Simulation summary

We ran HSE06 on an N atom (bonded to 1 H at 1.01 Å and 3 Si at 1.77 to 2.02 Å; 2.6 Å from the defect's centre; 3.0 Å into the amorphous Si3N4 from the interface) at an N dangling bond (backed by two Si) (charge -1; 1.3 Å into the amorphous Si3N4 from the interface) in a stack of SiO2/Si3N4 stack (structure 2) (remark: one small model of the interface) and found that its intrinsic-atomic-orbital (IAO) charge of N (ground state) is -1.04 e.
We ran HSE06 on r²SCAN geometries on an O atom (bonded to 1 In, 2 Ga and 1 Zn; 3.04 Å from the defect) at an O vacancy (charge 0; the missing O was bonded to 1 In, 1 Ga and 1 Zn; nearest metals Ga at 1.6 Å, In at 2.4 Å, Zn at 2.5 Å, Zn at 2.8 Å and In at 3.0 Å) in a-InGaZnO4 model prepared by cooling at 270 K/ps (remark: such values missed their lab check; a learned potential made the glass; it may ionize in a larger cell) and found that its quadrupole coupling C_Q of ¹⁷O is -2.39 MHz.
When a Ga atom (with a share of the trapped electrons; neighbours O at 1.88, 1.90 and 1.91 Å; nearest metal Zn at 2.68 Å; 1.43 Å from the defect) at an O vacancy (charge 0; the missing O was bonded to 1 Ga and 3 Zn; nearest metals Ga at 1.4 Å, Zn at 1.7 Å, Zn at 2.0 Å, Zn at 2.2 Å and In at 2.9 Å) in a-In–Ga–Zn–O with cation ratio In:Ga:Zn = 1:1:2 is calculated with r²SCAN ΔSCF (remark: not checked against measurements; a learned potential made the glass), the core-level Ga 2p binding-energy shift (relative to its element's mean in the defect-free film) is -0.53 eV.
When a Pca2_1 HfO2 (111) slab in vacuum (5 cation layers) (polar c axis, coverage of 4 H2O per 45 Å² on each face) is calculated with one-shot HSE06 on r²SCAN+rVV10 orbitals and geometries (remark: not checked against measurements), the energy of the crystal that it was cut from relative to the bulk monoclinic (P21/c) phase is 71.9 meV per cation.
We ran HSE06 on the point defect N_O in α-quartz SiO2 [P3221] (charge +1, spin 1, about C1 symmetry, nucleus: O with 2 Si at 1.58 to 1.63 Å, 2.66 Å from the atom with the most spin) (remark: HSE06, which gave the structure, may spread the hole too far) and found that its principal ¹⁷O hyperfine value (smallest in size) is -0.85 MHz, its principal ¹⁷O hyperfine value (middle in size) is -1.54 MHz, its principal ¹⁷O hyperfine value (largest in size) is -8.50 MHz and its core-polarization part of the isotropic ¹⁷O hyperfine coupling is 2.05 MHz.
When the gas-phase dissociative ionization e⁻ + SiMe2(SiMe3) → SiMe2 + SiMe3⁺ + 2 e⁻ is calculated with PBE0-D3(BJ)//ωB97X-D3(BJ) (remark: not checked against measurements), the thermochemical threshold energy at 0 K is 8.76 eV.
When a 0°-aligned WS2 bilayer undergoing interlayer slip from AbA-BcB to AbA-CaC stacking (bottom-up stacking notation, uppercase anions) is calculated with r²SCAN+rVV10, the lattice constant (fixed at the lone layer's) is 3.173 Å, the change in the electrostatic potential step (vacuum above minus below) is 106.3 mV and the switchable 2D polarization (half the magnitude of the change in the vertical dipole per area) is 0.471 pC/m.
We ran PBEsol ΔSCF on r²SCAN+rVV10 geometries on an N atom (in C6H6N; bonded to H and C, and to 2 Mo of the surface) of the adsorbed product of the step aniline → NHPh* + H* (aniline dissociates at a bond to H) on clean (110) surface of molybdenum (surface coverage 0.89 nm⁻²) (remark: its lab check passed, but had no case like this; the product may have lower forms) and found that its core-level N 1s binding energy (from the Fermi level, calibrated to one measured line) is 398.63 eV.
We ran rev-vdW-DF2 on CH2C(C)CH2(ads) on Ru(0001) (remark: this method missed its lab check) and found that its formation energy (against CH4(g) and H2(g)) is 3.20 eV.
When OH⁻-induced rupture of the Ge–Ge bond in the model germanium cluster GeH2(GeH3)-GeH3 in water with N(CH3)4⁺ present (reactants plus 3 explicit H2O, preformed etchant complex conc. 1 M, direct non-adduct route) is calculated with ωB97M-V/SMD//B3LYP-D4 (remark: this method missed its lab check), the Gibbs energy of the reactant complex relative to the separated reactants (25 °C) is 20.2 kJ/mol, the Gibbs energy of the intermediate relative to the separated reactants (with the bond broken and a new group on the center, 25 °C) is 74.0 kJ/mol, the Gibbs energy of the second transition state relative to the separated reactants (H transfer, 25 °C) is 100.5 kJ/mol and the Gibbs energy of the product complex relative to the separated reactants (25 °C) is 31.0 kJ/mol.
When the point defect Re_Si in β-Si3N4 [P63/m] (net magnetization 0 μB (q = -1), 1 μB (q = -2), metastable geometry for q = -2) is calculated with HISS (remark: one charge is never the lowest (negative U); such values missed their lab check), the vertical emission energy if radiative (electron capture at charge -1) is 0.20 eV, the vertical photoionization energy (electron release from charge -2) is 1.97 eV, the vertical emission energy if radiative (hole capture at charge -2) is 4.66 eV and the vertical photoionization energy (hole release from charge -1) is 6.43 eV.
We ran ωB97M-V//PBE0-D3(BJ) on the gas-phase reaction AlCp → Al + Cp (remark: not checked against measurements) and found that its reaction enthalpy at 298 K is 403.8 kJ/mol.